Calculated properties

HSE06+D3 predicts that Bi$_{2}$MgS$_{4}$ in R$\bar{3}$m, No. 166 has a calculated least direct gap of 1.63 eV, a calculated band gap with spin-orbit coupling of 0.91 eV, a density of 6.00 g/cm³ and an energy above competing phases of 61 meV/atom.